[r2SCAN ΔSCF on r2SCAN+rVV10 geometries] clean hexagonal La2O3(0001), O atom (bonded to C, and to 3 La of the surface) of intact adsorbed Mo(CO)6, surface coverage 0.83 nm⁻² (remark: not checked against measurements; a bond of the surface opens; a little less sure, as it converged slowly): ΔEB(O 1s) vs. O bonded to C in gas-phase molybdenum hexacarbonyl = -4.17 eV, final-state (screening) part of the O 1s shift (relative to O bonded to C in gaseous hexacarbonylmolybdenum) = -1.34 eV
[DD-r2SCAN] 4H-SiC (space group P63mc), complex formed by substitutional P on the Si site and a Si vacancy, hexagonal and quasi-cubic Si sites, net spin 3 μB at charge 0 and 2 μB at charge -1, metastable configuration at charge -1 (remark: the spin is unsure; such barriers missed their lab check, and real ones can be far lower): activation barrier for capture of an electron at charge 0, Marcus model = 1.11 eV, classical hole capture barrier at charge -1 from the configuration coordinate diagram = 2.37 eV, activation barrier for capture of a hole at charge -1, Marcus model = 2.29 eV
[PBEsol] VSi2 (space group P6222), randomly placed interstitial O atoms, 3.2 per 100 lattice sites, begun with parallel moments (remark: the interstitials may not be on their most stable site): site-averaged absolute magnetic moment = 0.00 μB, maximum absolute atomic magnetic moment = 0.01 μB
[HSE06-D3(BJ)//r2SCAN+rVV10] AlN(10-10), with one F on each top Al and one H on each top N, etch step *AlF + *N + HF(g) + H2O(g) → *AlF-F + *N-H + H2O(g), where F is shared with Al (HF splitting its H-F bond over AlF and N, with H2O as the proton's relay), 0.93 nm² cell (remark: not checked against measurements): activation energy from the adsorbed state = 2.45 eV, TS energy relative to isolated reactants = 1.32 eV, Ea,rev (from adsorbed products) = 0.32 eV
[r2SCAN] a perfect crystal of fluorite NiSi2, pulled normal to (113) at 0 K with the lateral lattice held and no shear, in its smallest cell, which allows no slip: average transverse stress at the maximum normal stress, tensile positive = 13.4 GPa
[PBEsol] polar orthorhombic (Pca21) ZrO2 with Gd on 12.5% of the cation sites and compensating vacancies on 3.12% of the O sites, lattice-matched to the polar phase's (111) plane under +2% biaxial strain, own minimum-energy orientation, cation disorder from a single Zr28Gd4O62 SQS (remark: not checked against measurements; the best-oriented polar phase is strongly distorted): shortest lattice parameter of the pseudocubic cell = 5.145 angstrom, bpc (apc ≤ bpc ≤ cpc) = 5.182 angstrom, long-axis lattice parameter of the pseudocubic cell = 5.313 angstrom
[rev-vdW-DF2//r2SCAN+rVV10] (101) face of α-cristobalite (SiO2) bearing 4.9 single silanols (≡Si–OH) per square nanometre, reaction O-H* + Ge2H6 → O-GeH3* + GeH4 (first ligand exchange; GeH3 = germyl), in-plane supercell area of 1.63 nm² (remark: r2SCAN+rVV10 missed its lab check on barriers): activation energy from the adsorbed state = 1.84 eV, TS energy relative to isolated reactants = 1.52 eV, activation barrier for the reverse reaction, starting from the adsorbed products = 1.69 eV, overall barrier height including desorption, max(Ej − Ei) over all states i and later states j = 1.84 eV
[DD-r2SCAN] monoclinic ZrO2, complex formed by substitutional Cl on the O site and substitutional Mg on the Zr site, lowest formation energy configuration for each q (remark: not checked against measurements): lowest diagonal component of the elastic dipole tensor in its principal axes, for charge state -1 and a Fermi level at the valence band edge (positive if it swells the crystal) = -0.1 eV, middle of the three eigenvalues of the elastic dipole P, charge state q = -1, Fermi level pinned at the VBM, P > 0 for expansion = 12.7 eV, P1 in the -1 charge state for EF = Ev (elastic dipole principal values ordered P1 ≥ P2 ≥ P3, positive for dilatation of the crystal) = 16.4 eV